DFT results

We ran r2SCAN on Ag2AlBS4 (I-4) and found that its band edge's slope at 300 K (valence edge at a fixed lattice) is 0.14 meV/K, its band edge's zero point shift (valence edge at a fixed lattice) is 59 meV and its band edge's shift at 300 K (valence edge at a fixed lattice) is 81 meV.
When orthorhombic Ca3AsN is calculated with r2SCAN, the band edge's slope at 300 K (conduction edge at a fixed lattice) is -0.07 meV/K, the band edge's zero point shift (conduction edge at a fixed lattice) is -51 meV and the band edge's shift at 300 K (conduction edge at a fixed lattice) is -60 meV.
We ran r2SCAN on ordered Ga0.25Al0.75P (P-43m, #215) and found that its band edge's slope at 300 K (valence edge at a fixed lattice) is 0.18 meV/K, its band edge's zero point shift (valence edge at a fixed lattice) is 51 meV and its band edge's shift at 300 K (valence edge at a fixed lattice) is 85 meV.
When ordered In0.75Ga0.25P (P-43m, #215) is calculated with r2SCAN, the band edge's slope at 300 K (conduction edge at a fixed lattice) is -0.14 meV/K, the band edge's zero point shift (conduction edge at a fixed lattice) is -22 meV and the band edge's shift at 300 K (conduction edge at a fixed lattice) is -53 meV.